First-principles data

| Crystal | Symmetry | Case | Method | Calculated widest gap near the Fermi level [eV] | Calculated gap between filled and empty levels [eV] |
|---|---|---|---|---|---|
| Ca2ZnP2 | I4/mmm | Ag substituting for Ca, 1 in 10 | mBJ | 0.767 | 0.000 |